Cl substituting for Al at the Σ5 (310)[001] symmetric tilt grain boundary in CsCl-type IrAl, most stable site, one solute atom per 0.85 nm² by r2SCAN -> distance from the Cl solute to the nearest Al atom 2.24 Å, distance from the Cl solute to the nearest Ir atom 2.34 Å, Bader charge on the Cl solute atom -0.83 e, Voronoi atomic volume of segregated Cl 16.6 Å3
a single Rh adatom on monolayer MoS2 by rev-vdW-DF2 (remark: the same calculation in r2SCAN+rVV10 missed its lab check on barriers) -> adatom migration barrier for hopping in the most favorable direction 0.788 eV